Computed values

Within DFT (r2SCAN), 197Au Mössbauer spectroscopy of Sc3Au2Ga in No. 123 is found to have a gold quadrupole splitting Δ of -0.01 mm/s. Within DFT (r2SCAN), the 197Au Mössbauer spectrum of AuSnP2 in C2/m is found to have a gold quadrupole splitting Δ of -3.28 mm/s, an electric field gradient Vzz at Au of -30.0 ×10²¹ V/m² and an EFG asymmetry parameter η at the Au site of 0.43. 193Ir Mössbauer spectroscopy of La2IrAl3 in No. 194 was studied in DFT (r2SCAN), where its iridium quadrupole splitting Δ equals 0.78 mm/s, its electric field gradient Vzz at Ir equals 5.05 ×10²¹ V/m² and its EFG asymmetry parameter η at the Ir site equals 0.00. 193Ir Mössbauer spectroscopy of CaLa2IrO6 in No. 14 was studied in DFT (r2SCAN), where its iridium quadrupole splitting Δ equals -5.19 mm/s, its electric field gradient Vzz at Ir equals -33.4 ×10²¹ V/m² and its EFG asymmetry parameter η at the Ir site equals 0.18. 197Au Mössbauer spectroscopy of AgAuF7 in No. 62 was studied in DFT (r2SCAN), where its gold quadrupole splitting Δ equals -0.61 mm/s, its electric field gradient Vzz at Au equals -5.58 ×10²¹ V/m² and its EFG asymmetry parameter η at the Au site equals 0.40. Within DFT (r2SCAN), 197Au Mössbauer spectroscopy of La7CoAu2 in No. 15 is found to have a gold quadrupole splitting Δ of 1.81 mm/s, an electric field gradient Vzz at Au of 16.7 ×10²¹ V/m² and an EFG asymmetry parameter η at the Au site of 0.37. The 193Ir Mössbauer spectrum of Rh9Ir2Cu in P4/mmm was studied in DFT (r2SCAN), where its iridium quadrupole splitting Δ equals -0.12 mm/s. Within DFT (r2SCAN), 193Ir Mössbauer spectroscopy of CrRh4Ir in No. 65 is found to have an iridium quadrupole splitting Δ of -0.99 mm/s, an electric field gradient Vzz at Ir of -6.31 ×10²¹ V/m² and an EFG asymmetry parameter η at the Ir site of 0.34.